First-principles data

Within HSE06 on r²SCAN geometries, an In atom (neighbours O at 2.04, 2.11, 2.22 and 2.23 Å; H at 1.84 Å; nearest metal In at 3.14 Å; 1.84 Å from the defect) at an O vacancy holding one H (charge -1; as H on metal; the missing O was bonded to 2 In, 1 Ga and 1 Zn; nearest metals In at 1.8 Å, In at 1.9 Å, In at 2.7 Å, In at 3.3 Å and Ga at 3.6 Å) in amorphous oxide with a metal composition of In:Ga:Zn = 5:1:3 (remark: such values missed their lab check, which had only other elements; a learned potential made the glass; it may ionize in a larger cell; metals trap two of the electrons, and in HSE06 such forms are almost never as stable as charge +1) is found to have a QCC C_Q for In-115 of 285 MHz and an asymmetry parameter η of the electric field gradient tensor of 0.63.
An In atom (bonded to 6 O at 2.05 to 2.32 Å) in amorphous oxide with a metal composition of In:Ga:Zn = 10:1:1 (quenched sample no. 1, free of defects) was studied in HSE06 on r²SCAN geometries (remark: such values missed their lab check, which had only other elements; a learned potential made the glass), where its QCC C_Q for In-115 equals -191 MHz.
Within r²SCAN with semicore states, an In atom (bonded to 5 O at 2.09 to 2.23 Å) in InGaZnO₄ (amorphous, quench rate = 270 K/ps) (quenched sample no. 3, free of defects) (remark: such values missed their lab check, which had only other elements; a learned potential made the glass) is found to have a QCC C_Q for In-115 of 251 MHz.
An In atom (bonded to 5 O; 3.11 Å from the defect) at an O vacancy (charge 0; the missing O was bonded to 2 Ga and 1 Zn; nearest metals Ga at 1.4 Å, Ga at 1.4 Å, Zn at 2.1 Å, In at 3.1 Å and Zn at 3.2 Å) in amorphous oxide with a metal composition of In:Ga:Zn = 1:1:2 was studied in LAK on r²SCAN geometries (remark: such values missed their lab check, which had only other elements; a learned potential made the glass), where its QCC C_Q for In-115 equals -303 MHz.
An In atom (bonded to 6 O at 2.08 to 2.40 Å) in amorphous oxide with a metal composition of In:Ga:Zn = 2:1:2 (quenched sample no. 1, free of defects) was studied in r²SCAN with semicore states (remark: such values missed their lab check, which had only other elements; a learned potential made the glass), where its QCC C_Q for In-115 equals 260 MHz.
Within LAK on r²SCAN geometries, an In atom (bonded to 5 O; 3.40 Å from the defect) at an O vacancy holding one H (charge +1; as H on metal; the missing O was bonded to 2 In, 1 Ga and 1 Zn; nearest metals Zn at 1.8 Å, In at 2.0 Å, In at 2.1 Å, Ga at 2.8 Å and Ga at 3.5 Å) in amorphous oxide with a metal composition of In:Ga:Zn = 3:1:2 (remark: such values missed their lab check, which had only other elements; a learned potential made the glass) is found to have a QCC C_Q for In-115 of -265 MHz.
An In atom (bonded to 5 O; to 6 O without the defect; 3.83 Å from the defect) at an O vacancy holding two H (charge 0; as two H on metals; the missing O was bonded to 1 Ga and 2 Zn; nearest metals Zn at 1.8 Å, Zn at 1.9 Å, Ga at 2.4 Å, Zn at 3.3 Å and Ga at 3.3 Å) in amorphous In-Ga-Zn oxide (In:Ga:Zn = 1:1:4) was studied in r2SCAN meta-GGA (remark: such values missed their lab check, which had only other elements; a learned potential made the glass; the sign means little, as η is near 1), where its QCC C_Q for In-115 equals 227 MHz and its asymmetry parameter η of the electric field gradient tensor equals 0.97.
An In atom (bonded to 6 O; 3.02 Å from the defect) at interstitial H (charge -1; as H on metal; nearest metals Ga at 1.6 Å, Zn at 1.7 Å, Ga at 2.5 Å, Ga at 3.0 Å and In at 3.0 Å) in amorphous In-Ga-Zn oxide (In:Ga:Zn = 2:3:1) was studied in r2SCAN meta-GGA (remark: such values missed their lab check, which had only other elements; a learned potential made the glass; usually not the lowest form at this charge; includes a lasting rearrangement of the glass), where its QCC C_Q for In-115 equals -153 MHz and its asymmetry parameter η of the electric field gradient tensor equals 0.32.